{"compound": "WRhPt3Ni", "space_group": "Cmcm", "method": "PET-OMat-S (machine-learned potential)", "bulk modulus [GPa]": 244}
{"compound": "Li2Cd2In2Te5Se", "space_group": "P1", "method": "r2SCAN", "bulk modulus [GPa]": 30}
{"compound": "W2Fe3P", "space_group": "P6_3/mmc", "method": "PBEsol", "bulk modulus [GPa]": 292}
{"compound": "LaIrSb", "space_group": "P-62m", "method": "r2SCAN", "bulk modulus [GPa]": 110}